r²SCAN gives BaNiO6SrW [F-43m] a net magnetization of 0.2 Bohr magnetons per atom. AM05 predicts that the (111) surface plane of bcc iron [Im-3m] (film thickness 10.5 Å) has a net magnetization of 2.2 Bohr magnetons per atom. r²SCAN gives a freestanding sheet of CrOBr (chromium oxybromide) a net magnetization of 1.0 Bohr magnetons per atom. GGA-PBE gives FeMnO2 [I41/amd] a net magnetization of 2.1 Bohr magnetons per atom. GGA-PBEsol predicts that a (110) film of TiAu (about 7 Å thick, with Pt for the outermost Au) has a net magnetization of 0.2 Bohr magnetons per atom. GGA-PBEsol gives a slab cut parallel to the (010) plane of CoMnP2 (≈10-Å-thick layer with the outermost P substituted by As, indices in the ordered crystal's lattice basis) a net magnetization of 0.3 Bohr magnetons per atom. r²SCAN predicts that the (001) surface of CoS2 [Pa-3] (8.1 Å film) has a net magnetization of 0.3 Bohr magnetons per atom. AM05 predicts that the (100) surface plane of Fe4Ni [C2/m] (film thickness 5.7 Å) has a net magnetization of 2.3 Bohr magnetons per atom. GGA-PBEsol gives the (11-20) surface plane of CoRh [P-6m2] (film thickness 6.5 Å) a net magnetization of 1.3 Bohr magnetons per atom. When GaMnNi2 (martensite) is measured, the saturation moment per atom is 1 μB (approximate, read from composition map). LDA gives GaMnNi2 [I4/mmm] a net magnetization of 1.0 Bohr magnetons per atom. BLYP predicts that a slab cut parallel to the (001) plane of CoCu2 (ca. 11 Å thick) has a net magnetization of 0.5 Bohr magnetons per atom. GGA-PBE gives the (110) surface of Ti2CrN3 [I4/mmm] (4.2 Å film) a net magnetization of 0.4 Bohr magnetons per atom. GGA-PBE gives Co4Ir [C2/m] a net magnetization of 1.4 Bohr magnetons per atom. r²SCAN predicts that MnO4V [Cmmm] has a net magnetization of 0.7 Bohr magnetons per atom. GGA-PBEsol predicts that a slab cut parallel to the (100) plane of CoPd (thickness ≈ 8 Å, indexed as {110} in the underlying cubic cell, Cu substituted for the outermost Pd) has a net magnetization of 1.0 Bohr magnetons per atom. r²SCAN predicts that the (110) surface plane of CoFeScTa [P4mm] (film thickness 6.5 Å) (remark: doubtful) has a net magnetization of 0.4 Bohr magnetons per atom. LDA gives the (11-20) surface plane of hexagonal iron telluride [P63/mmc] (film thickness 8.0 Å) a net magnetization of 0.7 Bohr magnetons per atom. GGA-PBEsol predicts that the (10-10) surface plane of MnNiTe2 [P-3m1] (film thickness 3.5 Å) has a net magnetization of 1.0 Bohr magnetons per atom. r²SCAN predicts that a (0001) film of VSi2 (about 10 Å thick) has a net magnetization of 0.3 Bohr magnetons per atom. HSE06 predicts that a freestanding sheet of ordered CrSiTe2.5S0.5 has a net magnetization of 0.6 Bohr magnetons per atom. GGA-PBE predicts that the (110) surface plane of Heusler Co2MnSi [Fm-3m] (film thickness 5.9 Å) has a net magnetization of 1.1 Bohr magnetons per atom. LDA predicts that the (010) surface of beta-Mn2V2O7 [C2/m] (12.8 Å film) has a net magnetization of 0.9 Bohr magnetons per atom. GGA-PBE predicts that the (110) surface plane of CoGe [Pm-3m] (film thickness 10.4 Å) has a net magnetization of 0.3 Bohr magnetons per atom. AM05 predicts that the (100) surface plane of MnRbTe2 [I-4m2] (film thickness 6.5 Å) has a net magnetization of 1.0 Bohr magnetons per atom. GGA-PBEsol predicts that the (010) surface plane of B2CoFe [Pmc21] (film thickness 11.7 Å) has a net magnetization of 0.4 Bohr magnetons per atom. GGA-PBE predicts that the (110) surface plane of B2CoNi3 [Fmm2] (film thickness 5.4 Å) has a net magnetization of 0.1 Bohr magnetons per atom. GGA-PBE predicts that Fe2GaN [P21] has a net magnetization of 0.5 Bohr magnetons per atom. GGA-PBEsol gives the (001) surface plane of FeSi-type manganese monosilicide (film thickness 6.8 Å) a net magnetization of 0.9 Bohr magnetons per atom. GGA-PBEsol gives the (001) surface plane of VO2 (vanadium dioxide) [Pnma] (film thickness 16.8 Å) a net magnetization of 0.3 Bohr magnetons per atom. PW91 predicts that Mn2Se4Zn [Fd-3m] has a net magnetization of 1.1 Bohr magnetons per atom. GGA-PBEsol gives the (0001) surface of FeCo2 [P-3m1] (18.2 Å film) a net magnetization of 1.9 Bohr magnetons per atom. PBE+U gives GaMnO6V2 [R3] a net magnetization of 0.8 Bohr magnetons per atom.